* AlAs (F-43m), Fe substituting for Al at an intrinsic stacking fault (ISF) on (111), charge 0: DFT-r2SCAN (remark: not checked against measurements) segregation energy (on the site nearest the fault plane, negative if bound) -0.003 eV, segregation energy (on the lowest site near the fault, negative if bound) -0.013 eV, change in the fault energy per 1% of sites (estimated for a dilute random solution) -0.1 mJ/m²
* BN (F-43m), Sb on N's site at the intrinsic stacking fault on (111), charge 0: HSE06 on r2SCAN geometries (remark: not checked against measurements) segregation energy (on the site nearest the fault plane, negative if bound) -0.386 eV
* substitutional sulfur impurity on a host site 0.7 Å below the stepped (211) face of rhodium, S relaxes off the site: rev-vdW-DF2 (remark: this method missed its lab check on pure metals; metastable, as a structure with a displaced host atom lies over 1 eV lower; reference state: run without spin, though it may be magnetic) segregation energy (from the like site 4.5 Å deep, negative if this site is favored) -2.01 eV
* ZnO (P63mc), As_O at the inversion domain boundary with the IDB* structure on the (10-10) plane, charge -1: DFT-r2SCAN (remark: not checked against measurements) segregation energy (on the site nearest the fault plane, negative if bound) 0.078 eV, segregation energy (on the lowest site near the fault, negative if bound) -0.039 eV
* Cu (Fm-3m), Cl_Cu at the ESF on the (111) plane: RPBE on r2SCAN geometries (remark: not checked against measurements) segregation energy (on the site nearest the fault plane, negative if bound) -0.116 eV
* Mg in place of one Ni atom in the top plane of the Ni-terminated δ-Ni2Si(100) surface, axes b < a < c: rev-vdW-DF2 (remark: this method missed its lab check on pure metals; run without spin, though it may be magnetic) segregation energy (from the like site 4.4 Å deep, negative if this site is favored) -1.45 eV
* substitutional S at the Co site 0.1 Å below the Co/Si-terminated CoSi(100) surface, S relaxes off the site: r2SCAN+rVV10 on rescaled rev-vdW-DF2 geometries (remark: the same calculation in rev-vdW-DF2 missed its lab check on pure metals; the slab may have a lower magnetic state; metastable, as the impurity lies lower away from the site) segregation energy (from the like site 4.3 Å deep, negative if this site is favored) -5.13 eV
* Ru (Fm-3m), Ti replacing Ru at the coherent twin interface with (111) twin plane: DFT-r2SCAN (remark: not checked against measurements) segregation energy (on the site nearest the fault plane, negative if bound) 0.005 eV, segregation energy (on the lowest site near the fault, negative if bound) -0.078 eV